P2Sr2Zn (space group No. 36), terbium atom occupying a strontium lattice site, crystallographic site 4a located at 0, 0.03, 0
functional: HSE06
remark: 4f levels left out
E(+/0) - E_VBM: 1.52 eV
E_CBM - E(+/0): 0.02 eV

BaCuP3Si2 (space group No. 11), germanium atom occupying a phosphorus lattice site, 4f site at (0.38, 0.55, 0.25)
functional: HSE06
E(0/−) - E_VBM: 0.41 eV
E_CBM - E(0/−): 0.72 eV

wurtzite AlN (space group P63mc), Ge on Al's site next to Sc on Al's site
functional: r2SCAN
remark: some electrons of Ge_Al–Sc_Al(-2) may be the host's own
E(−/2−) - E_VBM: 4.96 eV

alpha-quartz SiO2 (space group P3221), C on Si's site next to interstitial O
functional: HSE06
remark: C_Si–O_i(-2) is lower with its parts further apart
binding energy E_b for (C_Si-O_i) (q = -2) from C_Si (q = 0) + O_i (q = -2) (positive = bound): 0.24 eV